Computed values

L10 GaTi, -2.4% uniaxial strain along [001]
functional: PBE
lowest ω_opt(Γ) (< 0 if imaginary): 198.3 cm^-1